DFT results

Co4Rh3 (No. 166); DFT-LDA; D(E) averaged from about 0.2 eV below to about 0.2 eV above E_F: 1.551 states/eV per atom; spin polarisation of the electronic states near the Fermi level: -12.98 %; maximum spin magnetic moment on a single atom: 1.666 Bohr magnetons
(1 0 1) AsCu4 surface (No. 87), d_slab = 9.3 Å; r2SCAN meta-GGA; D(E) averaged from about 0.2 eV below to about 0.2 eV above E_F: 0.250 states/eV per atom
(1 0 0) Mo9W2 surface (No. 12), d_slab = 9.6 Å; SOGGA; D(E) averaged from about 0.2 eV below to about 0.2 eV above E_F: 0.843 states/eV per atom
W2Mo5 (I4/mmm), (001) surface, 11.0 Å film; HSE06 hybrid DFT (remark: doubtful); D(E) averaged from about 0.2 eV below to about 0.2 eV above E_F: 0.660 states/eV per atom
(1 1 0) AuBa3 surface (No. 63), d_slab = 8.4 Å; HSE06 hybrid DFT; D(E) averaged from about 0.2 eV below to about 0.2 eV above E_F: 1.063 states/eV per atom
TiPdNiAl (F-43m); HSE06 hybrid DFT; D(E) averaged from about 0.2 eV below to about 0.2 eV above E_F: 0.626 states/eV per atom; avg. Fermi velocity v_F: 4.216 10⁵ m/s
NbS6Sn2 (No. 162), atomically thin sheet, N = 2 layers; mBEEF; D(E) averaged from about 0.2 eV below to about 0.2 eV above E_F: 0.200 states/eV per atom
Rh4InSn6 (I-42m), (001) surface, 4.8 Å film; HISS; D(E) averaged from about 0.2 eV below to about 0.2 eV above E_F: 0.397 states/eV per atom
(11-20) InLaPdPt surface (No. 160), d_slab = 6.9 Å; r²SCAN+SOC; D(E) averaged from about 0.2 eV below to about 0.2 eV above E_F: 0.608 states/eV per atom
gallium nitride, thin film exposing the (110) face, about 8 Å thick, with indium in place of the outermost gallium; r2SCAN meta-GGA; D(E) averaged from about 0.2 eV below to about 0.2 eV above E_F: 0.114 states/eV per atom
NbCo2Te3 (P21/m), sheet, 1 layer; DFT-LDA; D(E) averaged from about 0.2 eV below to about 0.2 eV above E_F: 0.865 states/eV per atom; maximum spin magnetic moment on a single atom: 1.255 Bohr magnetons
(11-20) AsHfPTi surface (No. 164), d_slab = 7.2 Å; r2SCAN meta-GGA; D(E) averaged from about 0.2 eV below to about 0.2 eV above E_F: 0.666 states/eV per atom
Hf3Pt2Sc, thin film exposing the (110) face, ~8 Å thick, indexed on the ordered crystal's axes; DFT (PBEsol); D(E) averaged from about 0.2 eV below to about 0.2 eV above E_F: 0.959 states/eV per atom
Ag2In5Sr, thin film exposing the (010) face, about 12 Å thick, orientation given in the ordered crystal's axes, with lead in place of the outermost indium; DFT (PBEsol); D(E) averaged from about 0.2 eV below to about 0.2 eV above E_F: 0.445 states/eV per atom
Sc2InSe (R-3m), (11-20) surface, 7.3 Å film; r2SCAN meta-GGA; D(E) averaged from about 0.2 eV below to about 0.2 eV above E_F: 0.816 states/eV per atom
ReS3SeW (No. 8), atomically thin sheet, 1-layer; rVV10; D(E) averaged from about 0.2 eV below to about 0.2 eV above E_F: 0.525 states/eV per atom
Mg3Y4Ru2 (P2/m), (110) surface, 10.2 Å film; DFT (PBEsol); D(E) averaged from about 0.2 eV below to about 0.2 eV above E_F: 0.800 states/eV per atom
(10-11) Mo6Ni7 surface (No. 166), d_slab = 12.1 Å; HSEsol; D(E) averaged from about 0.2 eV below to about 0.2 eV above E_F: 0.754 states/eV per atom
SSc2Si, thin film exposing the (11-20) face, parent-cubic {110} orientation, thickness of about 7 Å, with replacement of the outermost scandium by gallium; HSEsol+SOC; D(E) averaged from about 0.2 eV below to about 0.2 eV above E_F: 0.224 states/eV per atom
AuBa2N2 (No. 15); r2SCAN meta-GGA; D(E) averaged from about 0.2 eV below to about 0.2 eV above E_F: 0.588 states/eV per atom
Al2La3Mg (No. 123); mBEEF; D(E) averaged from about 0.2 eV below to about 0.2 eV above E_F: 0.627 states/eV per atom
Ca6AuSb2, (10-10) film, about 14 Å thick (on the ordered crystal's own axes), with Sr for the outermost Ca; v2-sregTM; D(E) averaged from about 0.2 eV below to about 0.2 eV above E_F: 0.458 states/eV per atom
Pt3AuZn4 (P4/mmm), (110) surface, 6.0 Å film; WC (remark: doubtful); D(E) averaged from about 0.2 eV below to about 0.2 eV above E_F: 0.365 states/eV per atom
UPTe (I4/mmm); rVV10; D(E) averaged from about 0.2 eV below to about 0.2 eV above E_F: 1.625 states/eV per atom; spin polarisation of the electronic states near the Fermi level: 70.77 %; maximum spin magnetic moment on a single atom: 1.410 Bohr magnetons [experiment: ordered moment 1.4 μB (UGeTe type, for U)]